First-principles data

Formula, System, Functional, Remark, Minimum He ion energy needed to transfer the threshold recoil energy [eV], Minimum Ne ion energy needed to transfer the threshold recoil energy [eV], Minimum Ar ion energy needed to transfer the threshold recoil energy [eV], Minimum Kr ion energy needed to transfer the threshold recoil energy [eV], Minimum Xe ion energy needed to transfer the threshold recoil energy [eV], Critical electron-beam energy for recoil ejection [keV]
"bare Si(111), with adatoms and rest atoms (2×2)", "recoil ejection of Si from the surface, outward normal kick, outermost Si site with 4 Si-Si bonds to the surface, 1.54 nm² surface cell at 0 K", r2SCAN molecular dynamics, "this method missed its lab check on differences between elements' cohesive energies; from the kinematics of one elastic head-on hit from behind, so not a sputtering threshold", 15.4, 6.90, 6.93, 8.93, 11.6, 79.8
"β-phase Si3N4(0001), clean and reconstructed", "recoil ejection of Si from the surface, outward normal impulse on the silicon atom, bound to the surface via 4 nitrogen neighbors and recessed 0.61 Å from the highest atom, 1.50 nm² simulation cell at 0 K", r2SCAN molecular dynamics, "not checked against measurements; a weaker kick sends it skimming sideways, and might free it in the end; from the kinematics of one elastic head-on hit from behind, so not a sputtering threshold", 44.1, 19.8, 19.9, 25.6, 33.2, 205